Computed values

Compound	Space group	Case	Theory	Remark	Result
Ti2MnCN2	P3m1	-	MACE-MPA-0 (machine-learned potential)	-	shear modulus (Hill average) 144.1 GPa; Young's modulus (Hill average) 338.0 GPa; elastic constant C11 398.4 GPa; elastic constant C12 87.16 GPa; elastic constant C13 76.63 GPa; elastic constant C33 289.9 GPa
Al₂PAs	P3m1	biaxial ε_∥ = +2%, (0001) plane	GFN1-xTB (tight binding)	-	volume 22.1 Å³/atom
Fe₅Mn₃	Cmmm	-	GGA-PBE	doubtful	energy of formation 0.07 eV/atom
BaSrPt₁₀	P6/mmm	biaxial ε_∥ = +2%, (0001) plane	GGA-PBE	-	strain normal to the (0001) plane -1.544 %
Sn₃SiO₈	Pmm2	-	SCAN	-	mean electron mass 0.24 m_e
InAl₄Sb₅	R3m	under 2 GPa	GGA-PBEsol	doubtful: two programs disagree under PBEsol	mean electron mass 0.33 m_e
KLaNb₂O₆	P4/mmm	(100)-plane biaxial strain: +1%, cell clamped out of plane	GGA-PBE	-	density of states within about 0.2 eV of the Fermi level 0.302 states/eV per atom; energy relative to the unstrained cell 3.260 meV/atom; mean in-plane stress, positive in tension 4.150 GPa
Nb₂SeC	Imm2	at the lattice parameters of Nb₂SC	GGA-PBE	-	density of states at the Fermi level 0.196 states/eV per atom; mean Fermi velocity 4.067 10⁵ m/s
SiSe₂	P3₁21	biaxial ε_∥ = -1%, (0001) plane	GGA-PBEsol	-	energy relative to the unstrained cell 1.320 meV/atom; mean in-plane stress, positive in tension -0.663 GPa
hexagonal Laves phase TaCr₂	-	-	SevenNet-l3i5 (machine-learned potential)	-	lowest optical phonon at the zone centre (negative if imaginary) 75.00 cm⁻¹
RuNbO₄	Cmmm	-	DFT-LDA	-	net moment 0.12 μB/atom
ZnSiN₂	R3m	-	PBE+D3(BJ)	-	hole mass (harmonic mean over directions) 0.575 m_e; shear modulus (Hill average) 91.85 GPa; Young's modulus (Hill average) 235.5 GPa; elastic constant C11 327.0 GPa; elastic constant C12 115.8 GPa